Computed values

HSE06 gives CuAgHgSiTe$_4$ [I$\bar{4}$, #82] a computed min. direct gap of 0.708 eV.